Calculated properties

When a neutral Te vacancy (next to 3 La, 1 Sc and 2 Y) in La3Y2ScTe6 in C2/m (36-atom cell, from the pure elements) is calculated with PET-OMAD-S (machine-learned potential), the formation energy E_f is 3.12 eV.
We ran r²SCAN+D3(BJ) on a neutral missing tin atom (VSn) (site 1 of 3) in In1 Pd3 Sn4 Sr2 in No. 115 (30-atom supercell, referenced to the pure elements) and found that its formation energy E_f is 1.90 eV.
We ran MS-PBEl on a neutral Si vacancy (site 8 of 15) in SnSi15 in P3m1 (64-atom cell, Sn-rich) (remark: doubtful: it includes the strain energy of another functional's geometry) and found that its formation energy E_f is 3.61 eV.
We ran DFT (LDA) on a neutral In vacancy (site 3 of 3) in In3GaAl3N7 in R3m (42-atom cell, from the pure elements) (remark: doubtful: it includes the strain energy of another functional's geometry) and found that its formation energy E_f is 6.37 eV.
We ran TPSS on a neutral germanium interstitial (Geᵢ) in Ge1 Si2 in No. 53 (24-atom cell, Si-rich growth conditions) (remark: doubtful: it includes the strain energy of another functional's geometry) and found that its formation energy E_f is 3.32 eV.
We ran DFT (LDA) on a neutral missing gallium atom (VGa) (site 3 of 6) in As6 Ga6 In1 Sb1 in No. 8 (42-atom supercell, referenced to the pure elements) (remark: doubtful: it includes the strain energy of another functional's geometry) and found that its formation energy E_f is 3.44 eV.
When a neutral missing gallium atom (VGa) (site 3 of 3) in Ga3 In4 Sb7 in No. 44 (28-atom supercell, referenced to the pure elements) is calculated with DFT-r2SCAN, the formation energy E_f is 2.52 eV.
We ran DFT-PBEsol on a neutral Al-on-Sn antisite in YAlSn2 in P4/mmm (32-atom cell, from the pure elements) and found that its formation energy E_f is 0.22 eV.